Task: estimate the r2SCAN result for F3InSn in P-3, No. 147.
Answer: density-of-states mass of the electrons 1.49 mₑ, electron mass in the lightest direction 0.92 mₑ, electron mass in the heaviest direction 1.05 mₑ, electrons' distance to the next band at their edge 0.83 eV, density-of-states mass of the holes 5.44 mₑ and hole mass in the lightest direction 2.12 mₑ

Task: estimate the r2SCAN result for post-perovskite F3NaZn.
Answer: net magnetic moment 0.00 μB/atom

Q: What does rev-vdW-DF2 give for CaCl6Ti in P312, No. 149?
A: The formation energy is -2.04 eV/atom.

Task: estimate the r2SCAN result for ordered Cs0.5Li0.5F in C2/c, No. 15.
Answer: hole self-trapping energy 1.59 eV and depth of the self-trapped hole's level 4.31 eV